Simulation summary

According to PBEsol on r²SCAN+rVV10 geometries, yttrium substituted for hafnium at the head-to-tail 90° domain wall on the (011) plane of HfO2 (space group Pca2_1) (b↔c twin (a,c,b), q = -1, defect at (0, 0, 0) of nonpolar parent cell, DW area 74 Å²/defect, O stays in its cation tetrahedron on DW motion) (remark: not checked against measurements) has a domain-wall propagation barrier in the absence of the defect, at equal wall area of 0.079 eV.